Calculated properties

According to r2SCAN meta-GGA, Ba-doped antipolar orthorhombic Pbca ZrO2 with 3.12% Ba on the cation sites and 1.56% charge-compensating O vacancies on the O sites (ε_xx = ε_yy = -3% referred to the polar phase's (111) plane, this phase's own lowest-energy orientation, one SQS realization, Zr31BaO63) (remark: not checked against measurements) has a pseudocubic short-axis length of 5.006 Å, a middle pseudocubic lattice parameter of 5.085 Å and a longest pseudocubic lattice constant of 5.234 Å. According to binary-encounter-Bethe (BEB) theory on Hartree-Fock orbitals with an ωB97M-V threshold, gaseous N(OH) (name: hydroxonitrogen) (remark: not checked against measurements) has a total ionization cross section at an incident electron energy of 12 eV of 0.0576 Å², a total ionization cross section at an incident electron energy of 15 eV of 0.202 Å², a total ionization cross section at an incident electron energy of 20 eV of 0.683 Å², a total ionization cross section at an incident electron energy of 30 eV of 1.69 Å², a total ionization cross section at an incident electron energy of 50 eV of 2.77 Å² and a total ionization cross section at an incident electron energy of 70 eV of 3.17 Å². According to r2SCAN with HSE06 band edges, arsenic replacing zirconium in Pb2ZrTiO6 [R3m] (remark: this method missed its lab check) has a highest stable charge state of 1 e and a lower end of the stable charge-state range of -1 e. According to optB88-vdW//r2SCAN+rVV10, diethyl disulfide adsorbed on clean (100) surface of TiN (1.16 nm² supercell) (remark: not checked against measurements) has an adsorption energy for molecular (undissociated) adsorption, negative if favourable of -1.09 eV. According to rev-vdW-DF2//r2SCAN+rVV10, MoO2Cl2 adsorbed on a full inhibitor layer of 2,2,6,6-tetramethyl-3,5-heptanedione (enol) (bound by Hthd + OH* → C11H19O2* + H2O; 1.4 per nm²) on amorphous SiO2 surface with an OH density of 4.1 nm⁻² (1.45 nm² supercell) (remark: not checked against measurements; one patch of a glass that a learned potential made; the reference layer relaxed to a lower form; the slab has a lower form) has an adsorption energy for molecular (undissociated) adsorption, negative if favourable of -0.42 eV. According to RPBE//rev-vdW-DF2, the reaction Ni(tmeda)* → Ni* + tmeda* on Ni/Si-terminated NiSi(111) (tmeda: tetramethylethylenediamine) (remark: this method puts whole depositions too far uphill) has a reaction energy with each species adsorbed separately of 0.50 eV. According to r2SCAN meta-GGA, cleavage along a (111) plane decorated with H interstitials in Ir [Fm-3m] (Γ_H = 3.91 nm⁻² (1 per 4 primitive 2D cells), cell charge q = 0, cleaved between atomic planes spaced by 2.22 Å) has an unrelaxed separation energy at an opening displacement of 0.25 Å of 0.513 J/m2, an unrelaxed separation energy at an opening displacement of 0.41 Å of 1.072 J/m2, an unrelaxed separation energy at an opening displacement of 0.45 Å of 1.217 J/m2, an unrelaxed separation energy at an opening displacement of 0.65 Å of 1.909 J/m2, an unrelaxed separation energy at an opening displacement of 0.9 Å of 2.620 J/m2 and an unrelaxed separation energy at an opening displacement of 1.4 Å of 3.489 J/m2. At the HSE06 hybrid DFT level, S on Si's site in diamond cubic Si [Fd-3m] (charge +1, spin 1/2, about C3v symmetry, nucleus: Si with 4 Si at 2.35 to 2.37 Å, 2.35 Å from the atom with the most spin, mean of 9 alike) (remark: the isotropic part lacks core polarization) shows a ²⁹Si A-tensor principal component of least magnitude of 5.40 MHz, an intermediate-magnitude principal value of the ²⁹Si hyperfine tensor of 5.47 MHz and a silicon-29 hyperfine interaction along the principal axis of strongest coupling of 5.93 MHz. According to r2SCAN + harmonic transition-state theory, host-network oxygen near the interface of a-InGa3Zn2O8 covered by a-HfO2 (3.4 Å into the amorphous HfO2 from interface 1, total charge +1, reaction: O-H → H on another O, sought towards the channel's middle) (remark: one path at one site in one model; an end point may not be fully relaxed; may include a change elsewhere in the stack; the path dips below its end; only H's modes are counted; no tunnelling; not checked against measurements) has a factor by which the reverse reaction is faster with hydrogen than with deuterium at 125 °C of 1.5 and a factor by which the reverse reaction is faster with hydrogen than with deuterium at 400 °C of 1.4. At the r2SCAN meta-GGA level, N on O's site in amorphous In-Zn oxide (In:Zn = 1:1) (at an O site originally bonded to In at 2.08 Å, In at 2.09 Å, In at 2.26 Å, In at 2.33 Å) (remark: a learned potential made the glass; not checked against measurements, and a related check on crystals missed; the RPA puts such levels lower in energy; one site in one model; includes a lasting rearrangement of the glass) shows a (1+/1−) CTL below the CBM of 0.52 eV. At the r2SCAN meta-GGA level, a Ga atom (bonded to 4 O; 3.93 Å from the defect) (the higher in coupling of 2 such) at an O vacancy holding one H (charge +1; as H on metal; the missing O was bonded to 3 In and 1 Ga; nearest metals Ga at 2.1 Å, In at 2.2 Å, In at 2.3 Å, In at 2.6 Å and Zn at 3.6 Å) in non-crystalline In–Ga–Zn oxide with [In]:[Ga]:[Zn] = 3:2:1 (remark: such values missed their lab check; a learned potential made the glass) shows a ⁷¹Ga quadrupole coupling constant (C_Q) of 28.3 MHz and an EFG asymmetry parameter η of 0.39. According to HSE06 on r2SCAN geometries, an O atom (bonded to 2 In and 1 Zn; 3.22 Å from the defect) at an O vacancy (charge 0; the missing O was bonded to 1 In, 1 Ga and 2 Zn; nearest metals Ga at 1.7 Å, Zn at 1.8 Å, Zn at 1.9 Å, In at 2.6 Å and Ga at 3.3 Å) in amorphous In-Ga-Zn oxide (In:Ga:Zn = 3:1:2) (remark: such values missed their lab check; a learned potential made the glass) has an electric quadrupole coupling constant C_Q of the O-17 nucleus of 4.78 MHz.